Simulation summary

MACE-MPA-0 (machine-learned potential) gives NPTi2 [No. 123] (at 12 GPa) a volume of 11.7 Å³/atom.